Simulation summary

According to DFT (r2SCAN), BiTi₂ (I4/mmm) has a total magnetic moment per atom of 0.00 μB/atom.
According to r²SCAN+rVV10 shifted to the HSE06 gap, C₉H₁₂N₈ (P1̄) has a direct absorption onset at α = 1 μm⁻¹ of 4.07 eV, a computed absorption onset relative to the band gap of 0.07 eV, a direct absorption onset at α = 10 μm⁻¹ of 4.15 eV, an optical absorption coefficient for vertical transitions at a wavelength of 589 nm of 0.00 per μm and a photovoltaic efficiency limit of a 0.5 μm film from direct optical transitions of 0.0 %.
According to DFT (r2SCAN), Pd₂AsTe (P6̄m2) has a Re ε_r at 633 nm wavelength of -14 and an imaginary part of the dielectric constant at a wavelength of 633 nm of 14.
According to DFT (r2SCAN), ZnNi₄Y₂P₃ (P4̄m2) has a number of electrons in occupied 3p states per P atom of 3.9 and a P 3p-band center vs. E_F (occupied states) of -4.67 eV.
According to r²SCAN shifted to the HSE06 gap, Nb₂Rb₄Si₈O₂₃ (P1̄) has a refractive index n for 589 nm light polarised at 15° to the c axis of 1.63, an index of refraction at 589 nm along a principal axis tilted 52° from a of 1.64 and an index of refraction at 589 nm along a principal axis tilted 38° from a of 1.68.
At the DFT (r2SCAN) level, BiLa₂O₅ (P2₁/c) shows an EFG V_zz (Bi) of -19.3 ×10²¹ V/m², an asymmetry parameter η of the Bi EFG tensor of 0.60, a magnitude of e²qQ/h at the Bi site of 197 MHz and a highest nuclear quadrupole resonance frequency of bismuth of 31.9 MHz.
According to DFT (r2SCAN), Pa₃Ce₃LiS₈ (R3̄m) has an average volume per atom of 23.8 Å^3/atom.
At the DFT (r2SCAN) level, NpLa₃Ba₂N₆ (C2/m) shows a site-projected magnetic moment of Np of 1.39 Bohr magnetons.